DFT results

marcasite FeS2 in Pnnm, at 8 GPa by DFT-PBEsol -> elastic Debye temperature 757.3 K [experiment: FeS2 (pyrite, Pa-3) at ambient pressure: Debye temperature = 645 K (calorimetric)]
Pt2NiAl3 in R3m, #160, +1% biaxial strain in (11-20), no Poisson relaxation by DFT-r2SCAN (remark: without LO-TO splitting) -> highest zone-center phonon 312 cm-1
MgCd2Sn in P4/mmm, on the lattice of MgAg2Sn by DFT-PBEsol -> density of states within about 0.2 eV of the Fermi level 0.335 states/eV per atom, mean Fermi velocity 12.47 10⁵ m/s, Drude plasma energy (mean over directions) 9.314 eV, Drude plasma energy (in the basal plane) 9.174 eV, Drude plasma energy (along c) 9.588 eV, resistivity times mean free path, ρλ (mean over directions) 8.106 10⁻¹⁶ Ω m²
BeHgSi2P4 in I-4, #82 by DFT-PBEsol -> elastic constant C13 67.07 GPa, elastic constant C33 143.7 GPa, elastic constant C44 68.02 GPa, Poisson's ratio (Hill average) 0.254, longitudinal speed of sound in a polycrystal 6.118 km/s, transverse speed of sound in a polycrystal 3.513 km/s